Calculated properties

the (105) tetragonal Cu2HgO4 surface (I4_1/amd) (outermost layer O, subsurface HgO (out of HgO3), 2 Cu (out of 3 Cu) and HgO3) was studied in r2SCAN, where its work function φ equals 6.08 eV.
Within r2SCAN, the (111) L21 Ir2MnGa surface (outermost layer Ga, subsurface Ir and, on the other side, outermost layer Ir, subsurface Mn) is found to have an averaged surface energy E_surf of 2.48 J/m² and an isotropic part of the mean tensile surface stress of 2.4 N/m.
Within r2SCAN, the (010) orthorhombic Hf3Fe2Si3 surface (Cmcm) (outermost layer 2 Hf, subsurface 2 Si) is found to have a work function φ of 3.77 eV.
Li migration by the vacancy mechanism in MgO (rock-salt, on Mg's site, paired with a vacancy of Mg, charge -3) was studied in r2SCAN (remark: The guest and the vacancy have formal charges of one sign, so they may repel, and be kept together only by the definition; this method missed its lab check), where its 3D migration barrier equals 1.45 eV.
Mn replacing Si (Mn_Si) in rhombohedral Si5O(PO4)6 (silicon oxide phosphate) (R-3) was studied in HSE06, where its E(0/1+) - E_VBM equals 0.54 eV, its E_CBM - E(0/1+) equals 7.31 eV, its E(1-/0) - E_VBM equals 1.92 eV, its E_CBM - E(1-/0) equals 5.93 eV, its E(2-/1-) - E_VBM equals 4.18 eV and its E_CBM - E(2-/1-) equals 3.66 eV.
Within r2SCAN, the (100) surface of LaSiAs3 (Pna21) (ending in 2 As over Si) is found to have an outward shift δz of outer As atoms with respect to mid-slab of -0.30 Å.
Within r2SCAN, the (110) beta-niobium monohydride surface (outermost layer Nb, subsurface NbH2) is found to have a work function φ of 3.95 eV.
N replacing S (N_S) in skutterudite Co2Ge3S3 (18f site at (0.02, 0.84, 0.83), most favorable growth conditions for the defect) was studied in r2SCAN with HSE06 band edges, where its formation energy E_f of the defect with charge 0 for a Fermi level at the top of the valence band equals 2.72 eV and its formation energy E_f of the defect with charge -1 for a Fermi level at the top of the valence band equals 2.73 eV.
Within HSE06, the (001) surface of Hg2SnS2Br2 (P21/c) (ending in 2 Br (out of HgBr2) over Sn, S and Sn, from the bulk band edges) is found to have a VBM depth below vacuum of 6.37 eV.
A Si monovacancy (V_Si) in monoclinic Cu2HgSiTe3S (Cm) was studied in r2SCAN+rVV10 with HSE06 band edges, where its E(0/2+) - E_VBM equals 0.04 eV and its E_CBM - E(0/2+) equals 0.75 eV.
As replacing Si adjacent to a Ge monovacancy (As_Si–V_Ge) in zinc-blende SiGe (ordered alloy) was studied in HSE06 (remark: As_Si–v_Ge(0) can rearrange into a lower defect; shallow levels aren't counted), where its upper limit of the stable charge-state range equals 0 e.
The (-113) surface of triclinic K4SnO4 (potassium orthostannate) (P-1) (outermost layer O, subsurface K, from the bulk band edges) was studied in r2SCAN, where its electron affinity χ equals 1.43 eV.